{"compound": "Si-N bond-breaking reaction in wet etching of silicon nitride (modeled as a Si(NH2)2(OH)-NHSiH3 cluster) by aqueous HF2⁻ with NH4⁺", "system": "with 3 extra water molecules treated explicitly, 1 mol L⁻¹ preassembled etchant, via an associative pathway", "method": "PBE0-D3(BJ)/SMD//B3LYP-D4", "remark": "this method missed its lab check; probably overstates the barrier, as another protonated group would leave first; ωB97M-V's Si-N barriers are far below those from measured etch rates", "activation free energy at 25 °C (largest rise from the reactants or any earlier minimum) [kJ mol⁻¹]": 46.0, "log₁₀(k_TST/s⁻¹) per bond (25 °C, [preassociated etchant] = 1 M)": 4.7}